{"formula": "Li8S", "sg": "Immm", "xc": "GGA-PBEsol", "energy of formation [eV per atom]": -0.34}
{"formula": "TiSi2C2Sn", "sg": "P3m1", "xc": "PET-OMat-S (machine-learned potential)", "remark": "doubtful: it includes the strain energy of another functional's geometry", "energy of formation [eV per atom]": 0.10}